[HSE06 + one-dimensional multiphonon theory] ZnO, P_{O}, total spin moment of 1 μB in the +4 charge state and 0 μB in the +3 charge state (remark: it has rearranged away from the named sites; one charge is never the lowest (negative U); the same atoms are lower as another defect; an unsure charge correction; one vibration describes it poorly; from an extrapolated curve; near or past the s-wave limit, so it only shows fast capture; depends on where the coupling is taken; such values missed their lab check badly, and real capture can be far faster): direct multiphonon capture cross-section at 450 K (electron capture at charge +4) = 7.3e-14 cm²